compound  case  method  remark  orientationally averaged ε_∞
m-HfO₂ (space group P21/c) with substitutional La at 3.12% and Gd at 3.12% of cation sites plus charge-compensating vacancies at 1.56% of O sites  stress-free, one quasi-random Hf30LaGdO63 cell  LDA  not checked against measurements  4.96
polar Pca2₁ HfO₂ with cation-site fractions of 3.12% In and 3.12% Nb  stress-free, one quasi-random Hf30InNbO64 cell  r2SCAN  not checked against measurements  4.76
monoclinic P21/c Hf₀.₅Zr₀.₅O₂ with 12.5% of the cation sites substituted by Mo and 6.25% left vacant for charge compensation  stress-free, one quasi-random Zr14Hf12Mo4O64 cell  LDA  not checked against measurements  5.50
polar Pca2₁ Hf₀.₅Zr₀.₅O₂ with cation-site fractions of 3.12% Y and 3.12% Ta  stress-free, one quasi-random Hf15Zr15YTaO64 cell  PBEsol  not checked against measurements  5.33
gadolinium–titanium co-doped tetragonal ZrO₂ (P42/nmc), on 6.25% and 3.12% of cation sites respectively, with 1.56% of O sites vacant as compensation  stress-free, one quasi-random Zr29Gd2TiO63 cell  LDA  not checked against measurements  5.54
P42/nmc tetragonal Hf₀.₅Zr₀.₅O₂, Zn on 9.38% of cation sites, compensating O vacancies on 4.69% of O sites  stress-free, one quasi-random Zr15Hf14Zn3O61 cell  r2SCAN  not checked against measurements; the tetragonal cell is distorted, and is tetragonal only on average  4.77
P42/nmc tetragonal Hf₀.₅Zr₀.₅O₂, Ga on 6.25% of cation sites, compensating O vacancies on 1.56% of O sites  clamped to the polar phase's (111) plane at +2% biaxial strain, in its own lowest orientation, one quasi-random Hf15Zr15Ga2O63 cell  r²SCAN+rVV10  not checked against measurements; the tetragonal cell is distorted, and is tetragonal only on average  4.81
monoclinic (P21/c) ZrO2 with Al on 9.38% of the cation sites and V on 9.38% of the cation sites  stress-free, one quasi-random Zr26Al3V3O64 cell  PBEsol  not checked against measurements  5.46